First-principles data

| Compound | System | Functional | Remark | Result |
|---|---|---|---|---|
| Cu₂O(100) with a bridging OH density of 5.6 nm⁻², as a model of the native oxide on Cu | reaction [C2H3O2]* + Ru(EtCp)2 → EtCp* + [C2H3O2]Ru(EtCp)* (Ru(EtCp)2 = bis(ethylcyclopentadienyl)ruthenium) at a full inhibitor layer of acetic acid (bound by AcOH + OH* → C2H3O2* + H2O; 5.6 per nm²), less one molecule per cell,, slab cell with a surface area of 1.43 nm² | HSE06-D3(BJ)//r²SCAN+rVV10 | not checked against measurements; from a constrained structure, not a true saddle; the constraint may raise the top | ETS relative to the separated reactants 3.10 eV; activation barrier from the adsorbed state 3.90 eV |
| clean RuAl(110) surface | P atom (bonded to 3 Cl, and to Ru of the surface) of intact adsorbed PCl3, coverage 1.00 × 10¹⁴ cm⁻² | PBEsol ΔSCF on r²SCAN+rVV10 geometries | its lab check passed, but had no case like this; at best metastable, as a reacted form is lower | P 2p3/2 binding energy (referenced to the Fermi level, calibrated to one measured line) 131.50 eV |
| fragmentation of an isolated TaF₅(PH₃) molecule into TaF₅⁻ and PH₃ upon electron attachment | - | B2GP-PLYP-D3(BJ)//ωB97X-D3(BJ) | not checked against measurements | thermodynamic threshold energy at 0 K -0.42 eV |
| the gas-phase reaction Ru(CO)4(NCMe) → Ru(CO)3(NCMe) + CO | NCMe: acetonitrile | ωB97M(2)//PBE0-D3(BJ) | this method missed its lab check | bond dissociation enthalpy, ΔH_298 115.0 kJ mol⁻¹ |